Calculated properties

We ran r2SCAN+rVV10 on a random alloy of In0.756Al0.244As in F-43m and found that its ⟨d$_{NN}$(In–As)⟩ is 2.63 Å and its ⟨d$_{NN}$(Al–As)⟩ is 2.48 Å.

We ran DFT (r2SCAN) on a random alloy of LaY0.5Pd0.5O3 in Pnma and found that its ⟨d$_{NN}$(Y–O)⟩ is 2.24 Å and its ⟨d$_{NN}$(Pd–O)⟩ is 2.13 Å.

We ran DFT (r2SCAN) on a random alloy of Sn0.619Zr0.381O2 in P42/mnm and found that its ⟨d$_{NN}$(Sn–O)⟩ is 2.07 Å and its ⟨d$_{NN}$(Zr–O)⟩ is 2.10 Å.

We ran DFT (r2SCAN) on a random alloy of Ba1.5Sr0.5CuO3 in Immm and found that its ⟨d$_{NN}$(Ba–O)⟩ is 2.74 Å and its ⟨d$_{NN}$(Sr–O)⟩ is 2.65 Å.

We ran r2SCAN+U on a random mixed crystal of LaV$_{x}$Fe$_{1-x}$O$_{3}$ (x = 0.75) in P2$_{1}$/c, monoclinic and found that its ⟨d$_{NN}$(V–O)⟩ is 2.01 Å and its ⟨d$_{NN}$(Fe–O)⟩ is 2.02 Å.

When a random mixed crystal of ZnSe$_{1-x}$S$_{x}$ (x = 0.255) in F-43m, cubic is calculated with DFT (r2SCAN), the ⟨d$_{NN}$(Zn–Se)⟩ is 2.45 Å and the ⟨d$_{NN}$(Zn–S)⟩ is 2.35 Å.

We ran DFT (r2SCAN) on a random alloy of CuAl0.375Ga0.625S2 in I-42d and found that its ⟨d$_{NN}$(Al–S)⟩ is 2.27 Å and its ⟨d$_{NN}$(Ga–S)⟩ is 2.29 Å.

When a random mixed crystal of Cu$_{2}$ZnSiSe$_{2.5}$S$_{1.5}$ in Pmn2$_{1}$, orthorhombic is calculated with DFT (r2SCAN), the ⟨d$_{NN}$(Cu–Se)⟩ is 2.41 Å, the ⟨d$_{NN}$(Cu–S)⟩ is 2.29 Å, the ⟨d$_{NN}$(Zn–Se)⟩ is 2.46 Å, the ⟨d$_{NN}$(Zn–S)⟩ is 2.37 Å, the ⟨d$_{NN}$(Si–Se)⟩ is 2.29 Å and the ⟨d$_{NN}$(Si–S)⟩ is 2.17 Å.

When a random mixed crystal of Fe$_{x}$Al$_{1-x}$Pt$_{3}$ (x = 0.25) in Pm-3m, cubic is calculated with DFT (r2SCAN), the ⟨d$_{NN}$(Fe–Pt)⟩ is 2.75 Å and the ⟨d$_{NN}$(Al–Pt)⟩ is 2.75 Å.

When a random alloy of Ta3BGa in P4/mbm is calculated with DFT (r2SCAN), the ⟨d$_{NN}$(Ta–B)⟩ is 2.55 Å, the ⟨d$_{NN}$(Ta–Ga)⟩ is 2.64 Å, the average first-neighbour B–B interatomic distance is 2.05 Å, the ⟨d$_{NN}$(B–Ga)⟩ is 2.22 Å and the average first-neighbour Ga–Ga interatomic distance is 2.34 Å.

We ran r2SCAN+rVV10 on a random mixed crystal of MgTe$_{1-x}$Se$_{x}$ (x = 0.625) in P6$_{3}$mc, hexagonal and found that its ⟨d$_{NN}$(Mg–Te)⟩ is 2.76 Å and its ⟨d$_{NN}$(Mg–Se)⟩ is 2.59 Å.

When a random mixed crystal of Nb$_{x}$Zr$_{1-x}$C (x = 0.733) in Fm-3m, cubic is calculated with DFT (r2SCAN), the ⟨d$_{NN}$(Nb–C)⟩ is 2.26 Å and the ⟨d$_{NN}$(Zr–C)⟩ is 2.30 Å.

When a random mixed crystal of La$_{x}$Y$_{1-x}$Ir$_{3}$B$_{2}$ (x = 0.267) in P6/mmm, hexagonal is calculated with DFT (r2SCAN), the ⟨d$_{NN}$(Y–B)⟩ is 3.16 Å.

We ran DFT (r2SCAN) on a random mixed crystal of Cu$_{1-x}$Au$_{x}$ (x = 0.746) in Fm-3m, cubic and found that its average first-neighbour Cu–Cu interatomic distance is 2.81 Å, its ⟨d$_{NN}$(Cu–Au)⟩ is 2.79 Å and its average first-neighbour Au–Au interatomic distance is 2.88 Å.

We ran DFT (r2SCAN) on a random alloy of ZnSiAs1.25P0.75 in I-42d and found that its ⟨d$_{NN}$(Zn–As)⟩ is 2.44 Å, its ⟨d$_{NN}$(Zn–P)⟩ is 2.38 Å, its ⟨d$_{NN}$(Si–As)⟩ is 2.35 Å and its ⟨d$_{NN}$(Si–P)⟩ is 2.28 Å.

When a random alloy of LuV0.5Mn0.5O3 in Pnma is calculated with r2SCAN+U, the ⟨d$_{NN}$(V–O)⟩ is 2.01 Å and the ⟨d$_{NN}$(Mn–O)⟩ is 2.04 Å.